Computed values

r²SCAN+rVV10//rev-vdW-DF2 gives the reaction Zn(C2H5)Cl* → Zn(C2H5)* + Cl* on Ru(0001) (remark: the same calculation in rev-vdW-DF2 missed its lab check; no saddle, as the path falls straight to the products; a reactant or product has no intact minimum) a maximum energy along the proposed reaction path, relative to the gas-phase reactant of -1.76 eV.